* Co2NdAsN (Cmcm, orthorhombic): r2SCAN shear elastic modulus 86 GPa, elastic modulus 216 GPa
* CoThC2 (Amm2, orthorhombic): r2SCAN shear elastic modulus 98 GPa, elastic modulus 252 GPa
* D03-ordered triiron aluminide: r2SCAN, with independent particles k (film, λ = 193 nm) 1.69, thin-film refractive index (n) at λ = 193 nm 1.65, absorber thickness for OD = 3 at λ = 193 nm 64 nm
* Y2GeS (R-3m, rhombohedral): r2SCAN calculated density 4.97 g/cm^3, decomposition energy ΔEd (compound minus competing phases) 36 meV atom⁻¹, E_coh 5.46 eV per atom, electronic density of states at the Fermi level N(EF) 0.17 per eV per atom